formula, symmetry, system, functional, result
Ag4CuAu3As4, I-42m, -, r2SCAN meta-GGA, volume 18.6 Å³ per atom
Pb4ZnS3Se2, I4mm, at the lattice parameters of Pb4CdS3Se2, HSE06 hybrid DFT, theoretical smallest direct gap 1.493 eV